Computed values

| formula | system | theory | remark | smallest Pt-Pt separation within the cluster [Å] | shortest distance to a surface H atom [Å] | Q_Bader of the cluster [e] | ms of the cluster (Hirshfeld, net) [Bohr magnetons] | adhesion energy relative to the free cluster frozen in its supported geometry (positive = bound) [eV] |
|---|---|---|---|---|---|---|---|---|
| Pt_6 on θ-TaN(0001) terminated by 1 ML NH at the next N sites | lowest flat-lying form | PBEsol | a lower flat form between the capping groups may have been missed; an idealized termination | 2.44 | 2.10 | -0.72 | 0.0 | 2.11 |